Calculated properties

1. ruthenium (P6<sub>3</sub>/mmc), diffusion of interstitial H: RPBE on rescaled r2SCAN geometries (remark: the same calculation in r2SCAN missed its lab check on activation energies) diffusion barrier along [001] without ZPE correction 0.49 eV, E<sub>m</sub> along [001] (incl. r2SCAN ZPE) 0.53 eV
2. *SiBr<sub>2</sub>CH<sub>3</sub> → *SiBrCH<sub>3</sub> + *Br on TaSi<sub>2</sub>(10-12) (Si-terminated): r2SCAN+rVV10//rev-vdW-DF2 (remark: not checked against measurements) reaction energy for separately adsorbed reactants and products -0.50 eV
3. an O vacancy in amorphous In-Zn oxide (In:Zn = 2:1), mean over 7 sites with 3 In + 1 Zn around the O site, Fermi level at the conduction band minimum, against ½O2: HSE06 hybrid DFT (remark: a learned potential made the glass; not checked against measurements) formation energy of the defect in the +2 charge state 1.83 eV
4. SiHN(C(CH<sub>3</sub>)(NCH(CH<sub>3</sub>)<sub>2</sub>))(CH(CH<sub>3</sub>)<sub>2</sub>)/NiSi(111) (Ni/Si-terminated): rev-vdW-DF2 (remark: the surface itself rearranges) d(Si–H) in the adsorbate 1.55 Å
5. monoclinic HfO<sub>2</sub>(-111) hydroxylated to 2.3 bridged and 2.3 terminal OH groups/nm², surface O atom (bonded to Hf, and to Hf of the adsorbate; accepting an H bond from O; 0.1 Å above the adsorbate-free surface's top heavy atom) beside the adsorbed product of the step O-H* + Hf(MeCp)2Me(OMe) → O-Hf(MeCp)2(OMe)* + CH4, coverage = 0.76/nm2: r2SCAN on r2SCAN+rVV10 geometries (remark: the product may have lower forms) net Bader charge of the oxygen atom in the ground state -1.25 e, final-state partial charge on O from Bader analysis, including the charge of the core hole -0.76 e
6. surface reaction chain-C6(ads) → CCCC(ads) + C2(ads) on Mo(110), chain-C6: a chain of bare carbon atoms: rev-vdW-DF2 C–C separation in the transition state of the bond undergoing scission 1.93 Å, TS imaginary mode frequency with a frozen slab (absolute value) 339 cm⁻¹, net Bader charge of the adsorbate at the transition state -3.27 e, ZPE correction to the forward barrier -0.06 eV
7. copper (Fm-3m), B-P pair (interstitial B and P on Cu's site), supercell with 108 lattice sites: RPBE on rescaled r2SCAN geometries (remark: not checked against measurements; the lone B has another site of nearly the same energy; only an order of magnitude, with no vibrational entropy) log₁₀ K<sub>eq</sub> for the pairing reaction X + Y ⇌ XY at 100 °C (dilute limit, concentrations normalized per host atom) 7.3, log₁₀ K<sub>eq</sub> for the pairing reaction X + Y ⇌ XY at 400 °C (dilute limit, concentrations normalized per host atom) 4.4
8. low-density a-InGaZnO<sub>4</sub> (ρ = 5.53 g/cm³), In atom (bonded to 5 O; 3.81 Å from the defect) at interstitial H (charge -1; as H on metal; nearest metals In at 1.9 Å, In at 2.0 Å, In at 3.6 Å, In at 3.7 Å and In at 3.7 Å): LAK on r2SCAN geometries (remark: such values missed their lab check, which had only other elements; a learned potential made the glass; usually not the lowest form at this charge) QCC C_Q for In-115 146 MHz
9. gas-phase dissociative ionization e⁻ + GaMe(OEt) → GaMe + OEt⁺ (rearranged) + 2 e⁻: CCSD(T)//ωB97X-D3(BJ) (remark: not checked against measurements) 0 K thermochemical threshold energy 8.66 eV
10. bare Ta(110), ordered monolayer of the phosphonic acid C18H39O3P (R-PO(OH)2 → RPO3H* + ½ H2, R = octadecyl), 3.72 molecules per nm², 2 per cell: r2SCAN+rVV10 on rev-vdW-DF2 geometries (remark: this kind of calculation missed its lab check; such changes were mostly too negative) work function difference (coated minus uncoated) -2.54 eV
11. IrHF + H⁻ channel of DEA to gaseous IrH<sub>2</sub>F: ωB97M-V//ωB97X-D3(BJ) (remark: not checked against measurements; a ground state's spin is unsure) 0 K thermochemical threshold energy 2.33 eV
12. gaseous HfF2, name: hafnium difluoride: binary-encounter-Bethe (BEB) theory on Hartree-Fock orbitals with an ωB97M-V threshold (remark: not checked against measurements; Hartree-Fock's electronic state may differ from DFT's; the spin-orbit correction may lower a closed shell slightly too much) Maxwell-averaged electron ionisation rate coefficient ⟨σv⟩ at T<sub>e</sub> = 2 eV 6.2e-16 m³/s, Maxwell-averaged electron ionisation rate coefficient ⟨σv⟩ at T<sub>e</sub> = 3 eV 3.2e-15 m³/s, Maxwell-averaged electron ionisation rate coefficient ⟨σv⟩ at T<sub>e</sub> = 5 eV 1.4e-14 m³/s, Maxwell-averaged electron ionisation rate coefficient ⟨σv⟩ at T<sub>e</sub> = 10 eV 5.2e-14 m³/s